Calculated properties

Task: estimate the r2SCAN result for D022 VAl3 (6 GPa).
Answer: change in cell volume -4.093 %